{"formula": "transfer of one chlorine atom from NiCl2* to the surface, leaving NiCl*, on NiAl(110) (Al/Ni-terminated, 7.5 preadsorbed CH3/nm²)", "case": "slab area 0.94 × 10⁻¹⁴ cm² per cell", "xc": "r2SCAN+rVV10//rev-vdW-DF2", "remark": "this method puts whole depositions too far uphill; the layer rearranges into a higher form than its reference, and a lower one may exist; the layer rearranges into a lower form than its reference; an adsorbed state may be short-lived; the layer has a lower arrangement that the search missed", "reaction energy relative to isolated adsorbed species, without coadsorbate interactions [eV]": -1.10}
{"formula": "outward diffusion of F at the Cu(110) surface", "case": "1.8 F atoms/nm², from its most stable site 2.15 to 4.3 Å deep to that on the surface", "xc": "RPBE on rescaled rev-vdW-DF2 geometries", "remark": "not checked against measurements; a whole plane shifted sideways, so it may depend on the slab's size; metastable, as a structure with a displaced host atom lies lower; the saddle leads to a state with a displaced host atom; not the effective barrier, as the route passes a lower minimum that would trap the atom", "transition-state energy relative to the initial state, excluding zero-point energy [eV]": 0.04}
{"formula": "amorphous ternary oxide containing gallium and zinc in a mole ratio of 1 to 1", "case": "O atom (bonded to 2 Ga and 1 Zn; 3.70 Å from the defect) at an O vacancy holding two H (charge 0; as two H on metals; the missing O was bonded to 2 Ga and 1 Zn; nearest metals Ga at 1.7 Å, Ga at 2.0 Å, Zn at 2.4 Å, Zn at 3.0 Å and Zn at 3.3 Å)", "xc": "LAK on r2SCAN geometries", "remark": "such values missed their lab check; a learned potential made the glass", "¹⁷O quadrupole coupling constant (C_Q) [MHz]": 4.35}
{"formula": "six-coordinate site of α-AlF3(01-12)", "case": "ligand transfer F* + BCl3 → Cl* + BFCl2, which hands Cl to a top Al atom (originally bonded to 6 F), periodic surface cell, 1.92 nm² in area", "xc": "ωB97M-V//r2SCAN+rVV10", "remark": "r2SCAN+rVV10 missed its lab check on barriers; a lower path may exist; a more strongly bound state lies off this path", "overall energy barrier, desorption included (largest energy rise from any state to any later state) [eV]": 0.82}
{"formula": "4H-carborundum", "sg": "P6_3mc", "case": "ruthenium substitutional on silicon (Ru_{Si}), 4H polytype, charge -1, spin 1/2, on the hexagonal site of Si, about Cs symmetry, nucleus: Ru with 4 C at 2.00 to 2.07 Å, part of the defect and with the most spin", "xc": "HSE06", "remark": "not checked against measurements", "e²Qq/h for ¹⁰¹Ru [MHz]": -237, "η": 0.11}
{"formula": "non-crystalline CaMgSi2O6", "case": "one Ar atom, at one cell's bottleneck, in a ring of 1 Ca, 2 Mg, 3 Si and 6 O atoms, centred 1.97 Å from the nearest atom of the undisturbed glass, closest contact Ar to O 2.52 Å, at the transition state", "xc": "r2SCAN+rVV10", "remark": "a learned potential made the glass; bonds of the glass change", "harmonic vibrational frequency of the guest's highest mode with the glass atoms frozen [cm⁻¹]": 280, "2nd highest harmonic normal-mode frequency of the gas species with the glass network fixed [cm⁻¹]": 190}
{"formula": "β-Si3N4(0001) with 6.0 F and 6.0 NH per nm²", "case": "C atom (bonded to 3 H and O; one of 4 alike) of intact adsorbed Hf(OMe)4, coverage 0.67 per nm²", "xc": "r2SCAN+rVV10", "remark": "at best metastable, as a reacted form is lower", "shortest C–H bond [angstrom]": 1.09, "longest C–H bond [angstrom]": 1.10, "bonded C–O distance [angstrom]": 1.41, "height h above the top non-H atom of the adsorbate-free slab [angstrom]": 2.3}
{"formula": "aqueous conversion of [Zr(C2H3O2)2(OH)3]⁻ (distorted pentagonal bipyramidal, singlet, ligand bound by 4 carboxyl O) to [Zr(C2H3O2)2(OH)3(H2O)]⁻ (octahedral, singlet, ligand bound by 2 carboxyl O)", "case": "balanced by liquid water; ligand, in any protonation state: acetate", "xc": "LC-ωPBE-D3(BJ)/SMD//B3LYP-D4 with no outer waters", "remark": "not checked against measurements", "standard free energy change ΔG° at 25 °C [kJ mol⁻¹]": 2.1}
{"formula": "zirconium boride", "sg": "P6/mmm", "case": "interstitial fluorine atom (F_{i}), lowest-energy site, F coordinated by 3 Zr and 8 B, F from HF with H2 as by-product", "xc": "RPBE on rescaled r2SCAN geometries", "remark": "not checked against measurements", "solution energy without ZPE correction [eV]": 5.95, "ΔE_sol (with r2SCAN ZPE correction) [eV]": 5.93}
{"formula": "transition state for the gas-phase ligand-exchange reaction SiHCl2CH3 + Al(CH3)3 → SiCl2(CH3)2 + AlH(CH3)2", "case": "singlet reaction channel", "xc": "ωB97X-D3(BJ)", "absolute value of the imaginary frequency [cm⁻¹]": 117, "bond length d_Si–Al of the additional bond between the two reacting species [angstrom]": 2.61, "MBO(Si–Al) for the additional bond between reactants 1 and 2": 0.31, "Hirshfeld fragment charge (first reactant) [e]": -0.12}
{"formula": "wurtzite gallium mononitride", "sg": "P6_3mc", "case": "aluminum–phosphorus complex (Al_{Ga}–P_{N}), N↑ − N↓ equivalent to 1 μB at q = +1 and 0 μB at q = 0", "xc": "r2SCAN", "remark": "the pair isn't bound at some charges; one charge would lose its carrier to a band; depends on the cell's size; such energies were too low in their lab check", "vertical transition energy for radiative electron capture, initial charge state +1 [eV]": 2.20, "vertical absorption energy for exciting a valence band electron to the defect at charge +1 [eV]": 0.17}
{"formula": "amorphous InGaZnO_x (In/Ga/Zn molar ratio 2/1/3)", "case": "Ga atom (bonded to 4 O; 3.88 Å from the defect) at an O vacancy (charge +2; the missing O was bonded to 2 In and 2 Zn; nearest metals In at 2.4 Å, In at 2.4 Å, Zn at 2.6 Å, Zn at 3.4 Å and Zn at 3.5 Å)", "xc": "r2SCAN", "remark": "such values missed their lab check; a learned potential made the glass; the sign means little, as η is near 1", "⁷¹Ga quadrupolar coupling constant C_Q [MHz]": -14.2, "quadrupole asymmetry parameter η": 0.90}